{"compound": "the reaction Co(iPr-amd)2(g) + 7/18 (CH3)2NNH2(g) → Co(s) + 17/9 HiPr-amd(g) + 7/18 CH3NCH2(g) + 5/18 CH3CN(g) + 1/3 HCN(g)", "system": "HiPr-amd: N,N'-diisopropylacetamidine, iPr-amd: N,N'-diisopropylacetamidinate", "method": "rev-vdW-DF2", "remark": "this method missed its lab check, putting depositions too far uphill", "electronic energy change of the reaction, ΔE [eV]": -0.71, "ΔG_rxn (200 °C, each gas at 1 bar) [eV]": -2.17, "ΔG_rxn (300 °C, each gas at 1 bar) [eV]": -2.45, "ΔG_rxn (400 °C, each gas at 1 bar) [eV]": -2.73}
{"compound": "reaction W((CH3)3CN)2(N(CH3)2)2(g) + 9 H2(g) → W(s) + 2 N2(g) + 12 CH4(g)", "method": "rev-vdW-DF2", "remark": "this method missed its lab check, putting depositions too far uphill", "electronic energy change of the reaction, ΔE [eV]": -6.73, "ΔG_rxn (200 °C, each gas at 1 bar) [eV]": -9.29, "ΔG_rxn (300 °C, each gas at 1 bar) [eV]": -9.96, "ΔG_rxn (400 °C, each gas at 1 bar) [eV]": -10.60}
{"compound": "reaction Mo(PhEt)2(g) → Mo(s) + PhEt(g) + cyclo[C(CHCH2)CHCHCHCHCH](g) + H2(g)", "system": "PhEt: ethylbenzene", "method": "RPBE//rev-vdW-DF2", "remark": "this method missed its lab check, putting depositions too far uphill", "electronic energy change of the reaction, ΔE [eV]": -0.51, "ΔG_rxn (200 °C, each gas at 1 bar) [eV]": -2.34, "ΔG_rxn (300 °C, each gas at 1 bar) [eV]": -2.68, "ΔG_rxn (400 °C, each gas at 1 bar) [eV]": -3.02}
{"compound": "reaction Ti(N(CH3)2)3Cp(g) + 2/3 Si3H8(g) → TiSi2(s) + CpH(g) + 3 CH3NCH2(g) + 11/3 H2(g)", "method": "rev-vdW-DF2", "remark": "this method missed its lab check, putting depositions too far uphill", "electronic energy change of the reaction, ΔE [eV]": 3.77, "ΔG_rxn (200 °C, each gas at 1 bar) [eV]": -0.61, "ΔG_rxn (300 °C, each gas at 1 bar) [eV]": -1.39, "ΔG_rxn (400 °C, each gas at 1 bar) [eV]": -2.18}